Computed values

Crystal  Space group  System  Functional  Remark  Hole mass (harmonic mean over directions) [m_e]
triclinic magnesium pyrovanadate  -  +0.5% uniaxial strain along [010]  r2SCAN  doubtful  2.585
C4H11NO2  P21/c  -  rVV10  -  1.883
BaPbGa4O8  Pm  on the lattice of BaPbAl4O8  r2SCAN  doubtful  2.003
Cd3Al2S5Se  R3  -  r2SCAN  -  1.327